Calculated properties

compound & space group & method & result \\
\hline
FeSc(AsO$_{4}$)$_{2}$ & I$\bar{4}$m2, No. 119 & r²SCAN+U & mean Bader atomic volume of iron 7.7 Å^3; mean Bader atomic volume of scandium 8.1 Å^3; mean Bader atomic volume of arsenic 7.6 Å^3; mean Bader atomic volume of oxygen 12.9 Å^3 \\
Y$_{6}$C$_{2}$S & C2/m, No. 12 & DFT (r2SCAN) & unscreened Drude plasma frequency ħω_p 2.38 eV; smallest principal Drude plasma energy ħω_p 1.05 eV; lowest plasmon energy 13.11 eV; solar energy absorption of an opaque layer 56 %; daylight transmittance of a 10 nm film 49 %; width of the energy range where the principal components of Re ε differ in sign 0.00 eV \\
Nb$_{25}$S$_{48}$ & Cm, No. 8 & DFT (r2SCAN) & distance between the nearest niobium and sulfur atoms 2.38 angstrom \\
FeCo$_{3}$ & C2/m, No. 12 & DFT (r2SCAN) & V/N 11 Å^3/atom \\
RhPt$_{14}$Sb & Cmmm, No. 65 & DFT (r2SCAN) & R at λ = 450 nm 66 %; R at λ = 550 nm 71 %; R at λ = 633 nm 75 %; R at λ = 650 nm 76 % \\
CaCu$_{2}$Al$_{2}$ & I4/mmm, No. 139 & DFT (r2SCAN) & Fermi-level density of states 0.48 per eV per atom \\
TaCoNiGa & F$\bar{4}$3m, No. 216 & DFT (r2SCAN) & Ta 5d projected DOS at the Fermi level (states/eV per Ta atom) 0.51; Co 3d projected DOS at the Fermi level (states/eV per Co atom) 0.47; Ni 3d projected DOS at the Fermi level (states/eV per Ni atom) 0.60; Ga 4s projected DOS at the Fermi level (states/eV per Ga atom) 0.009; Ga 4p projected DOS at the Fermi level (states/eV per Ga atom) 0.11 \\
ZrTi2V & P4/mmm & DFT (r2SCAN) & modulus of the titanium nuclear quadrupole coupling e²Qq/h 7.44 MHz; highest NQR transition frequency for Ti 1.59 MHz; electric field gradient V$_{zz}$ at V 1.38 ×10²¹ V/m²; EFG asymmetry (V) 0.00; modulus of the vanadium nuclear quadrupole coupling e²Qq/h 1.74 MHz; highest NQR transition frequency for V 0.373 MHz \\
Cs$_{2}$AgI$_{3}$ & Pnma, No. 62 & r²SCAN+rVV10 & conduction-band effective mass along b 0.27 mₑ; electron effective mass m$_{e}$* along the a direction 0.46 mₑ; c-axis electron effective mass 0.46 mₑ \\
Cs$_{3}$RbCd$_{2}$Br$_{8}$ & P$\bar{3}$m1, No. 164 & hybrid DFT (HSE06) & calculated E$_{gap}$ 4.7 eV \\
SrAlCr$_{2}$O$_{8}$ & Cm, No. 8 & r²SCAN+U & magnetization 0.071 T; P(E$_{F}$) 100 % \\
Ba$_{2}$AgGa & P2$_{1}$/m, No. 11 & DFT (r2SCAN) & ρλ along the worst axis 190 ×10⁻¹⁶ Ω m² \\